Formula	Symmetry	Method	Remark	E_f [eV per atom]
RbLiPdF6	No. 149	LDA	doubtful: it includes the strain energy of another functional's geometry	-2.3
Pb2CGe	R3m	PBEsol+D3(BJ)	doubtful: it includes the strain energy of another functional's geometry	1.1
LaCu2GaSn	No. 129	r2SCAN+SOC	-	-0.5
CaCu2GaGe	No. 44	r²SCAN	-	-0.3